Calculated properties

Al2Si2P3Br3 [P31m] / PET-OMAD-S+D3(BJ) (machine-learned potential) / second-order elastic constant C44 16.82 GPa / Hill-averaged Poisson ratio 0.146